Computed values

1. initially clean anatase TiO2(001) after substitution of 5.5 O atoms per nm², each by 2 F, removal of one surface atom as TiF4(g), lateral cell area of 1.28 nm²: rev-vdW-DF2//r2SCAN+rVV10 (remark: not checked against measurements; an upper bound; the starting surface has a lower form) ΔE_rem (minimum over sites found, any ligands supplied by the surface) 2.99 eV